{"compound": "YAlGeO₅", "space_group": "Pbam, no. 55", "method": "HSE06 hybrid DFT", "theoretical energy band gap [eV]": 5.95}